Computed values

Hf3TiCr2Si4 (space group Amm2, #38) by r2SCAN → longest Ti bond length in the first coordination shell 2.666 Å
TiB (space group Pnma), -1.2% biaxial strain in the (010) plane by r2SCAN → longest Ti bond length in the first coordination shell 2.507 Å, out-of-plane strain normal to (010) 0.330 %
Ti6CSe2 (space group C2/m, #12), ε_biax = -3.6% in the (001) plane by r2SCAN → longest Ti bond length in the first coordination shell 2.701 Å, out-of-plane strain normal to (001) 3.458 %
Hf3TiPt6 (space group Amm2, #38), ε_biax = -1% in the (001) plane by r2SCAN → longest Ti bond length in the first coordination shell 3.391 Å, out-of-plane strain normal to (001) 0.863 %
ramsdellite TiO2 (space group Pnma), +1.5% uniaxial strain along [010] by HSE06 → longest Ti bond length in the first coordination shell 2.047 Å, mean strain normal to the load axis -0.324 %
TiNb4 (space group C2/m, #12), uniaxial strain ε = +1.6% along [100] by r2SCAN → longest Ti bond length in the first coordination shell 3.299 Å, mean strain normal to the load axis -0.540 %
Ca4TiN4 (space group P-1, #2) by r2SCAN → longest Ti bond length in the first coordination shell 1.969 Å
Hf2ZrTiO8 (space group Pm, #6), uniaxial strain ε = +2% along [001] by PBEsol → longest Ti bond length in the first coordination shell 2.007 Å, mean strain normal to the load axis -0.841 %